Simulation summary

reaction Rh(CH2CHCH2)(CO)2* → Rh(CH2CHCH2)(CO)* + CO* on Si-terminated MnP-type RhSi(011) (axes b < a < c) precovered with 7.6 CH3 per nm², lateral cell area: 1.58 nm²
functional: harmonic transition-state theory on optB88-vdW//rev-vdW-DF2
remark: the same calculation in rev-vdW-DF2 missed its lab check on clean surfaces' barriers; the barrier may be far too high, as the path may not begin at the reactant's lowest pose; the layer rearranges into a higher form than its reference, and a lower one may exist; the search may have missed a lower arrangement of the layer; may be too fast, as any rise to the separated fragments isn't counted
common logarithm of the reaction probability per surface collision from the gas phase at 300 °C, layer blocking not included: -10.2

SiH₃CH₃* dissociation to SiH₂CH₃* + H* over Ti-precovered (17.6 nm⁻²), Si-terminated C54-TiSi₂(111), lateral cell area: 1.36 nm²
functional: harmonic transition-state theory on optB88-vdW//rev-vdW-DF2
remark: the same calculation in rev-vdW-DF2 missed its lab check on clean surfaces' barriers; the program warned about an electronic state
log10 of the probability of reaction per surface impingement from the gas at 300 °C: 0.0

N₂H₄(ad) → 2 NH₂(ad) on Ir(211) (CH₂CHCH₂ precoverage: 1.8 nm⁻²), lateral cell area: 1.09 nm²
functional: harmonic transition-state theory on rev-vdW-DF2
remark: this method missed its lab check on clean surfaces' barriers; any barrier to entering the layer is left out
common logarithm of the reaction probability per surface collision from the gas phase at 300 °C, layer blocking not included: 0.0

reaction Rh(EtCp)(CO)2* → Rh(CO)2* + (EtCp)* on Rh(111) precovered with 7.6 CO per nm², lateral cell area: 1.57 nm²
functional: harmonic transition-state theory on rev-vdW-DF2
remark: this method missed its lab check on clean surfaces' barriers; any barrier to entering the layer is left out; only an estimate, as no saddle converged; may be too fast, as any rise to the separated fragments isn't counted
common logarithm of the reaction probability per surface collision from the gas phase at 300 °C, layer blocking not included: -4.5